DFT results

When a substitutional rhodium impurity at the zirconium site (RhZr) in baddeleyite (ZrO2) (charge 0, spin 1/2, about C1 symmetry, nucleus: O with 1 Rh at 1.90 Å and 2 Zr at 2.10 to 2.19 Å, 1.9 Å from the atom with the most spin) is calculated with HSE, the ¹⁷O isotropic hyperfine coupling constant is -12.0 MHz, the electron–nuclear dipolar coupling constant T for ¹⁷O (A∥ = A_iso + 2T) is -22.8 MHz, the ¹⁷O quadrupolar coupling constant C_Q is -5.43 MHz, the nuclear quadrupole coupling asymmetry η is 0.54, the atomic spin population (Voronoi partitioning) is 0.132 electrons and the site-projected net spin of s character (PAW sphere) is 0.002 electrons.

We ran B3LYP-D4/C-PCM on the aqueous Si(GeH3)2(OH)-GeH3 + NH2O⁻ reaction (Si–Ge cleavage, SiGe cluster model) (associative attack at 1 molar etchant, with 3 more water molecules included explicitly) (remark: this method missed its lab check; ωB97M-V's barriers for Ge and SiGe are far above those from measured etch rates) and found that its free energy rise between the two structures that determine the ωB97M-V barrier (25 °C) is 54.1 kJ mol⁻¹.

When adsorbed atomic F on Si(100)-(2×1), with one H on each dimer atom (coverage 0.85 per nm²) is calculated with r2SCAN on r2SCAN+rVV10 geometries (remark: a bond of the surface opens), the ΔVL on adsorption with respect to the adsorbate-free substrate is 0.07 eV.

When an added F atom (bonded to 1 Al at 1.79 Å; 2.2 Å into the amorphous Al2O3 from the interface) at an As dangling bond (backed by two Ga and one In) with added F (charge -2; 0.7 Å into the amorphous Al2O3 from the interface) in a stack of Al2O3 on In0.5Ga0.5As(110) is calculated with PBEsol ΔSCF on HSE06 geometries (remark: atoms' shifts narrowly missed their lab check; one small model of the interface; the alloy is an ordered stand-in; the passivant doesn't stay bonded at the defect; the defect has rebonded away from its first site), the F 1s BE referenced to the In0.5Ga0.5As VBM (calibrated to a single experimental peak) is 684.36 eV.

We ran LAK with a full core hole on r2SCAN geometries on an O atom (neighbours Ga at 1.90 Å (which has 4 O), Zn at 1.95 Å (4 O), In at 2.18 Å (5 O), In at 2.36 Å (6 O); 2.63 Å from the defect) at an O vacancy (charge 0; the missing O was bonded to 1 In, 1 Ga and 2 Zn; nearest metals Ga at 1.5 Å, Zn at 1.5 Å, In at 2.2 Å, Zn at 2.5 Å and Zn at 3.6 Å) in a-InGaZnO4 obtained at a quenching rate of 3 K ps⁻¹ (broadened by 1 eV, energy scale aligned to the experimental peak of ZnO) (remark: such values missed their lab check; a learned potential made the glass) and found that its O K-edge absorption threshold (taken at a cross-section of 0.25 Mb) is 532.20 eV, its centre of gravity of the oxygen K-edge X-ray absorption spectrum over 528–548 eV is 538.45 eV, its O K-edge XAS peak position (1st of 2 peaks) is 534.3 eV and its photon energy of O K-edge absorption peak 2 of 2 is 536.3 eV.

We ran BEEF-vdW on rev-vdW-DF2 geometries on an ordered monolayer of the thiol C18H38S (R-SH → RS* + ½ H2, R = octadecyl) on clean niobium (110) surface (surface density 4.34 molecules per nm², 1 in each cell) (remark: this kind of calculation missed its lab check; such changes were mostly too negative) and found that its coating-induced work function change is -2.01 eV.

When the magnesium–calcium complex (MgAl–CaAl) in alpha-Al2O3 (charge -1, spin 1/2, about C1 symmetry, nucleus: Ca with 6 O at 2.08 to 2.33 Å, part of the defect, 2.12 Å from the atom with the most spin) is calculated with r2SCAN on HSE06 geometries, the ⁴³Ca quadrupolar coupling constant C_Q is -4.94 MHz and the atomic spin population (Voronoi partitioning) is 0.018 electrons.

When HCl-induced splitting of Al(OH)2(H2O)-AsH2 (AlAs model cluster) at its Al–As bond under aqueous conditions (microsolvated by 3 additional H2O, c(preassociated etchant) = 1 mol/L, direct path without an adduct) is calculated with LC-ωPBE-D3(BJ)/SMD//B3LYP-D4 (remark: this method missed its lab check; includes the metal's uptake of water; the metal may hold too few waters), the ΔG of the reactant complex vs. separated reactants (25 °C) is -25.1 kJ mol⁻¹, the ΔG(TS1) vs. separated reactants (H transfer, 25 °C) is 10.8 kJ mol⁻¹, the G_INT − ΣG(isolated reactants) at 25 °C for the intact-bond intermediate with nothing new on the metal apart from water is -65.2 kJ mol⁻¹, the Gibbs energy of the second transition state relative to the separated reactants, Al–Cl forms and Al–As breaks, 25 °C is -36.7 kJ mol⁻¹ and the relative free energy of the product complex (PC) at 25 °C, with the sum of the isolated reactants set to zero is -97.3 kJ mol⁻¹.

When an O atom (bonded to 3 In and 1 Ga; 2.56 Å from the defect) at an O vacancy holding two H (charge +2; as one H on metal and a hydroxyl; the missing O was bonded to 4 In; nearest metals In at 2.1 Å, In at 2.2 Å, In at 2.5 Å, In at 2.6 Å and Ga at 3.6 Å) in amorphous In-Ga mixed oxide with a molar In-to-Ga ratio of 2:1 is calculated with r²SCAN (remark: not checked against measurements; a learned potential made the glass; without the cell's charged background, about 0.2 eV higher per unit of positive charge; with the core hole its sign may differ), the initial-state O 1s core-level binding energy shift relative to the O average in the defect-free film is 0.46 eV and the initial-state O 1s core-level shift (CLS) from the same atom's binding energy in the pristine structure is 0.37 eV.

When the nitrogen–zirconium complex (N_i–Zr_Hf) in monoclinic HfO2 (charge +2, spin 1/2, about C1 symmetry, nucleus: Hf with 7 O at 2.02 to 2.24 Å and 1 N at 2.59 Å, 2.59 Å from the atom with the most spin) is calculated with r2SCAN on HSE06 geometries (remark: the isotropic part lacks core polarization), the isotropic component of the ¹⁷⁷Hf hyperfine tensor is 12.0 MHz and the ¹⁷⁷Hf dipolar HFC A_dip (A∥ = A_iso + 2A_dip) is 0.83 MHz.

When an O atom (bonded to 1 In and 2 Ga; 3.34 Å from the defect) at interstitial H (charge -1; as H on metal; nearest metals Ga at 1.5 Å, Ga at 2.6 Å, Ga at 2.6 Å, In at 2.9 Å and Zn at 3.2 Å) in a-InGaZnO (In:Ga:Zn = 1:4:1) is calculated with r²SCAN (remark: such values missed their lab check; a learned potential made the glass; usually not the lowest form at this charge; includes a lasting rearrangement of the glass), the C_Q(¹⁷O) is 3.49 MHz and the asymmetry parameter of the nuclear quadrupole interaction is 0.58.

When the tin–manganese complex (SnGa–MnGa) in wurtzite GaN in P6_3mc, No. 186 (net magnetization 4 μB (q = +1), 5 μB (q = 0)) is calculated with DD-r2SCAN (remark: from an extrapolated curve; such barriers missed their lab check, and real ones can be far lower), the hole capture barrier E_b (classical, CCD, initial charge state q = 0) is 0.25 eV.

When the reaction Rh(C2H4)2(acac)* → Rh(C2H4)(acac)* + C2H4* on Rh(111) precovered with 10.2 H per nm² (1.57 nm² cell, acac: acetylacetonate) is calculated with harmonic transition-state theory on RPBE//rev-vdW-DF2 (remark: DFT didn't follow the whole path; may be too fast, as any rise to the separated fragments isn't counted; the reactant is unbound in this method, so this means little), the 200 °C forward rate constant, log10(k/s⁻¹) is 10.8, the 300 °C forward rate constant, log10(k/s⁻¹) is 11.5 and the 400 °C forward rate constant, log10(k/s⁻¹) is 11.9.

When the reaction Co(iPr-amd)2* → Co(CH3CH(CH2)NC(CH3)NCH(CH3)CH3)(iPr-amd)* + H* on Co/Si-terminated CoSi(100) precovered with 14.1 Si per nm² (1.56 nm² cell, iPr-amd: N,N'-diisopropylacetamidinate) is calculated with r2SCAN+rVV10//rev-vdW-DF2 (remark: the same calculation in rev-vdW-DF2 missed its lab check on clean surfaces' barriers; the surface itself rearranges; DFT didn't follow the whole path; the slab's lower magnetic state isn't used; may be bound too weakly, as this method favours another spin), the activation energy from the adsorbed reactant is 2.29 eV and the E_TS − E(gas-phase reactant) is 0.61 eV.

We ran rev-vdW-DF2 on an ordered monolayer of the thiol C6HF5S (R-SH → RS* + ½ H2, R = pentafluorophenyl) on clean iridium (111) surface (surface density 2.62 molecules per nm², 1 in each cell) (remark: this kind of calculation missed its lab check; a ring has leant over, and binds through its carbons) and found that its ML thickness (top atom of uncoated substrate to top atom of film, leaving out H) is 4.8 Å.

We ran r2SCAN+rVV10//rev-vdW-DF2 on MoOCl4* → MoCl4* + O* on the Si-terminated tetragonal MoSi2(112) surface with 6.5 CH3/nm² preadsorbed (A = 1.24 nm²) (remark: the same calculation in rev-vdW-DF2 missed its lab check on clean surfaces' barriers; the layer has a lower arrangement that the search missed; the saddle has no imaginary mode on a rigid slab; the surface itself rearranges; the layer rearranges into a higher form than its reference, and a lower one may exist; may include a further rebuilding of the surface; any barrier to entering the layer is left out) and found that its E_TS − E(gas-phase reactant) is -0.29 eV.